Crystal & Case & Method & Remark & Result \\
\hline
gaseous Ga(vinyl) & name: vinylgallium & binary-encounter-Bethe (BEB) theory on G0W0 levels//ωB97X-D3(BJ) & not checked against measurements & electron collisional ionisation rate coefficient in a Maxwellian plasma with kT_e = 2 eV 5.8e-16 m³/s; electron collisional ionisation rate coefficient in a Maxwellian plasma with kT_e = 3 eV 3.4e-15 m³/s; electron collisional ionisation rate coefficient in a Maxwellian plasma with kT_e = 5 eV 1.7e-14 m³/s; electron collisional ionisation rate coefficient in a Maxwellian plasma with kT_e = 10 eV 7.4e-14 m³/s \\
gaseous SiH2(OMe) & name: dihydrido(methoxo)silicon & binary-encounter-Bethe (BEB) theory on G0W0 levels//ωB97X-D3(BJ) & not checked against measurements & electron collisional ionisation rate coefficient in a Maxwellian plasma with kT_e = 2 eV 3.1e-16 m³/s; electron collisional ionisation rate coefficient in a Maxwellian plasma with kT_e = 3 eV 2.1e-15 m³/s; electron collisional ionisation rate coefficient in a Maxwellian plasma with kT_e = 5 eV 1.3e-14 m³/s; electron collisional ionisation rate coefficient in a Maxwellian plasma with kT_e = 10 eV 6.3e-14 m³/s \\
gaseous CoCp(CO) & name: carbonyl(cyclopentadienyl)cobalt & binary-encounter-Bethe (BEB) theory on G0W0 levels//ωB97X-D3(BJ) & not checked against measurements & electron collisional ionisation rate coefficient in a Maxwellian plasma with kT_e = 2 eV 8.1e-16 m³/s; electron collisional ionisation rate coefficient in a Maxwellian plasma with kT_e = 3 eV 4.9e-15 m³/s; electron collisional ionisation rate coefficient in a Maxwellian plasma with kT_e = 5 eV 2.6e-14 m³/s; electron collisional ionisation rate coefficient in a Maxwellian plasma with kT_e = 10 eV 1.3e-13 m³/s \\
gaseous NiCl2(NMe3) & name: dichloro(trimethylamine)nickel & binary-encounter-Bethe (BEB) theory on Hartree-Fock orbitals with an ωB97M-V threshold & not checked against measurements; its ionization threshold is unsure & electron collisional ionisation rate coefficient in a Maxwellian plasma with kT_e = 2 eV 3e-16 m³/s \\
gaseous GaMe2(SH) & name: dimethyl(sulfanyl)gallium & binary-encounter-Bethe (BEB) theory on G0W0 levels//ωB97X-D3(BJ) & not checked against measurements & electron collisional ionisation rate coefficient in a Maxwellian plasma with kT_e = 2 eV 4.3e-16 m³/s; electron collisional ionisation rate coefficient in a Maxwellian plasma with kT_e = 3 eV 3.4e-15 m³/s; electron collisional ionisation rate coefficient in a Maxwellian plasma with kT_e = 5 eV 2.1e-14 m³/s; electron collisional ionisation rate coefficient in a Maxwellian plasma with kT_e = 10 eV 1e-13 m³/s \\
gaseous IrOCl4 & name: tetrachlorooxoiridium & binary-encounter-Bethe (BEB) theory on G0W0 levels//ωB97X-D3(BJ) & not checked against measurements & electron collisional ionisation rate coefficient in a Maxwellian plasma with kT_e = 2 eV 3.7e-16 m³/s; electron collisional ionisation rate coefficient in a Maxwellian plasma with kT_e = 3 eV 3.5e-15 m³/s; electron collisional ionisation rate coefficient in a Maxwellian plasma with kT_e = 5 eV 2.5e-14 m³/s; electron collisional ionisation rate coefficient in a Maxwellian plasma with kT_e = 10 eV 1.4e-13 m³/s \\
gaseous BEt & name: ethylboron & binary-encounter-Bethe (BEB) theory on G0W0 levels//ωB97X-D3(BJ) & not checked against measurements & electron collisional ionisation rate coefficient in a Maxwellian plasma with kT_e = 2 eV 3.5e-16 m³/s; electron collisional ionisation rate coefficient in a Maxwellian plasma with kT_e = 3 eV 2.3e-15 m³/s; electron collisional ionisation rate coefficient in a Maxwellian plasma with kT_e = 5 eV 1.3e-14 m³/s; electron collisional ionisation rate coefficient in a Maxwellian plasma with kT_e = 10 eV 6.1e-14 m³/s \\
gaseous RuI(CO)3 & name: tricarbonyliodoruthenium & binary-encounter-Bethe (BEB) theory on G0W0 levels//ωB97X-D3(BJ) & not checked against measurements & electron collisional ionisation rate coefficient in a Maxwellian plasma with kT_e = 2 eV 1e-15 m³/s; electron collisional ionisation rate coefficient in a Maxwellian plasma with kT_e = 3 eV 6.6e-15 m³/s; electron collisional ionisation rate coefficient in a Maxwellian plasma with kT_e = 5 eV 3.5e-14 m³/s; electron collisional ionisation rate coefficient in a Maxwellian plasma with kT_e = 10 eV 1.5e-13 m³/s \\
gaseous Si(NCO)2 & name: bis(isocyanato)silicon & binary-encounter-Bethe (BEB) theory on G0W0 levels//ωB97X-D3(BJ) & not checked against measurements & electron collisional ionisation rate coefficient in a Maxwellian plasma with kT_e = 2 eV 2.2e-16 m³/s; electron collisional ionisation rate coefficient in a Maxwellian plasma with kT_e = 3 eV 1.9e-15 m³/s; electron collisional ionisation rate coefficient in a Maxwellian plasma with kT_e = 5 eV 1.3e-14 m³/s; electron collisional ionisation rate coefficient in a Maxwellian plasma with kT_e = 10 eV 7.4e-14 m³/s \\
gaseous GaMe(SiMe3) & name: methyl(trimethylsilyl)gallium & binary-encounter-Bethe (BEB) theory on G0W0 levels//ωB97X-D3(BJ) & not checked against measurements & electron collisional ionisation rate coefficient in a Maxwellian plasma with kT_e = 2 eV 1.3e-15 m³/s; electron collisional ionisation rate coefficient in a Maxwellian plasma with kT_e = 3 eV 7.1e-15 m³/s; electron collisional ionisation rate coefficient in a Maxwellian plasma with kT_e = 5 eV 3.6e-14 m³/s; electron collisional ionisation rate coefficient in a Maxwellian plasma with kT_e = 10 eV 1.6e-13 m³/s \\
gaseous TaCl5(PH3) & name: pentachloro(phosphine)tantalum & binary-encounter-Bethe (BEB) theory on G0W0 levels//ωB97X-D3(BJ) & not checked against measurements & electron collisional ionisation rate coefficient in a Maxwellian plasma with kT_e = 2 eV 5.5e-16 m³/s; electron collisional ionisation rate coefficient in a Maxwellian plasma with kT_e = 3 eV 5.3e-15 m³/s; electron collisional ionisation rate coefficient in a Maxwellian plasma with kT_e = 5 eV 3.7e-14 m³/s; electron collisional ionisation rate coefficient in a Maxwellian plasma with kT_e = 10 eV 2e-13 m³/s \\
gaseous B(NHMe)3 & name: tris(methylamino)borane & binary-encounter-Bethe (BEB) theory on G0W0 levels//ωB97X-D3(BJ) & not checked against measurements & electron collisional ionisation rate coefficient in a Maxwellian plasma with kT_e = 2 eV 6.7e-16 m³/s; electron collisional ionisation rate coefficient in a Maxwellian plasma with kT_e = 3 eV 4.5e-15 m³/s; electron collisional ionisation rate coefficient in a Maxwellian plasma with kT_e = 5 eV 2.7e-14 m³/s; electron collisional ionisation rate coefficient in a Maxwellian plasma with kT_e = 10 eV 1.3e-13 m³/s \\